Simulation summary

- clean Cu(110), surface Cu atom (bonded to 7 Cu, and to C of the adsorbate; 0.1 Å above the adsorbate-free surface's top heavy atom; Cu-Cu 2.48 to 2.53 Å, Cu-adsorbate C 1.82 Å) beside the adsorbed product of the step CoCp(CO)2 → Co(C5H5)(CO)* + CO*, at a coverage of 0.93/nm²: r2SCAN on r2SCAN+rVV10 geometries (remark: the product may have lower forms) ground-state Bader charge of Cu 0.16 e, Bader charge on core-ionised Cu, counting the hole's positive charge 0.58 e